Sr-doped polar orthorhombic Hf0.5Zr0.5O2 (Pca2₁) with Sr on 3.12% of cation sites and charge-compensating vacancies on 1.56% of O sites, epitaxially strained to the (001) plane of the polar phase at +2% biaxial strain, in its own lowest-energy orientation, single Zr16Hf15SrO63 SQS by r2SCAN+rVV10 → effective coordination number of Sr 6.3, mean bond length of Sr 2.454 Å, effective coordination number of Hf 6.5, mean bond length of Hf 2.135 Å, effective coordination number of Zr 6.5, mean bond length of Zr 2.150 Å